At the PET-OMat-S (machine-learned potential) level, Ga_Zn (site 2 of 3) in CdHg₂Zn₃S₆ (P3m1) (1 out of 9) shows a substitution energy of 0.74 eV.
According to PBEsol, the ZrTa₃Al₂C₂(112̄0) surface (P3m1) (thickness t = 7.8 Å) has a calculated band gap of 0.00 eV.